MgZr12Al3 (P-6m2) was studied in DFT-r2SCAN, where its mean energy of a set of vacancies equals 2.20 eV.

The (102) surface of YBiO2Cl2 (Pmm2) was studied in DFT-r2SCAN, where its surface energy equals 0.3 J/m2.

Within DFT-r2SCAN, PdPtCdBi (No. 63) is found to have a net moment of 0.0 μB/atom.

Ba3Sc2Te2O12 (P-6m2) was studied in DFT-r2SCAN, where its shear modulus equals 24 GPa and its Young's modulus equals 66 GPa.

Within B3LYP, Pt7IrO15F (No. 145) is found to have a net moment of 0.0 μB/atom.

The (001) surface of Na2ThIn2Pb3 (Imm2) was studied in r2SCAN+rVV10, where its surface energy equals 0.6 J/m2.

Within the study of adsorption in HSE06+D4 (starting from r2SCAN's structures), a (101)-oriented surface of Sr5Ga6O14 (No. 14) is found to have an adsorption energy of F by HSE06+D4 of 1.17 eV.

The neutral Se vacancy (VSe) in YGaSe2 (No. 166) (Se-rich conditions) was studied in r2SCAN+rVV10, where its defect formation energy equals 3.9 eV.

Sc3TiAs4 (No. 194) was studied in DFT-r2SCAN, where its density equals 5.08 g/cm³, its energy above competing phases equals 17 meV/atom, its cohesive energy equals 4.97 eV/atom and its states at Fermi level equals 0.23 per eV per atom.

Within DFT-r2SCAN, D024 ZrPd3 (P63/mmc) is found to have a shear modulus of 85 GPa and a Young's modulus of 221 GPa.

Within DFT-r2SCAN, RbGaS2 (No. 15) is found to have a shear modulus of 17 GPa and a Young's modulus of 44 GPa.

Within DFT-r2SCAN, Ni5Ga2SiB2 (No. 127) is found to have a net moment of 0.0 μB/atom.

Within r2SCAN+U+rVV10, a (301)-oriented surface of copper metagermanate (No. 59) (remark: perhaps lowered by a distortion) is found to have a surface energy of 0.3 J/m2.

Within DFT-r2SCAN, a (30-2)-oriented surface of SrCa2N2 (No. 12) is found to have a surface energy of 0.7 J/m2.

Within DFT-r2SCAN, ZrPt3 (No. 194) is found to have a bulk modulus of 240 GPa.

W7S22 (No. 1) was studied in r2SCAN+rVV10, where its shear modulus equals 18 GPa and its Young's modulus equals 47 GPa.

Within r2SCAN+rVV10, Nb4O5 (P42/nmc) is found to have a net moment of 0.0 μB/atom.

Within r2SCAN+rVV10, CaY2HfSe6 (Pmn21) is found to have a net moment of 0.0 μB/atom.

Within DFT-HSE06, AlSi12C12NH (No. 156) is found to have a calculated band gap of 1.3 eV.

HfW3Cl10 (No. 12) was studied in DFT-HSE06, where its calculated least direct gap equals 4.04 eV.

Within DFT-r2SCAN, Ca5Ge2Po2 (I41/acd) is found to have a bulk modulus of 41 GPa.

Y3Al (Pm-3m) was studied in DFT-r2SCAN, where its bulk modulus equals 48 GPa.

The neutral Ni vacancy (VNi) in Ni31MnO32 (No. 47) was studied in r2SCAN+U, where its change of the net moment by a vacancy equals 0.00 μB.

Within DFT-r2SCAN, IrPt (No. 12) is found to have a volume of 15 Å³/atom.

Within DFT-r2SCAN, PdRuF6 (R-3) is found to have a shear modulus of 21 GPa and a Young's modulus of 54 GPa.

InAlO3 (P63/mmc) was studied in DFT-HSE06, where its calculated band gap equals 4.1 eV.

Within r2SCAN+rVV10, Rh2BiSb (No. 11) is found to have an energy of formation of -0.4 eV/atom.

CdBeTe2 (No. 115) was studied in DFT-r2SCAN, where its energy of formation equals -0.5 eV/atom.

A (10-10)-oriented surface of Sc5Ge3 (No. 193) was studied in DFT-r2SCAN, where its adsorption energy of whole CH4 in r2SCAN equals -0.24 eV.

K5Sc6Zr12O12N12 (No. 12) was studied in DFT-r2SCAN, where its density equals 5.14 g/cm³, its cohesive energy equals 6.50 eV/atom and its states at Fermi level equals 0.108 per eV per atom.

Within r2SCAN, against HSE06's band edges, Cr on Sc's site in Sc2O2S (P21/m) is found to have a defect's donor level, below the conduction-band bottom of 2.96 eV, a defect's acceptor level, above the valence-band top of 2.67 eV and a defect's deepest level, from the nearer band edge of 1.04 eV.

Sr3PbAl2Sb2O12 (No. 224) was studied in DFT-r2SCAN, where its volume equals 12 Å³/atom.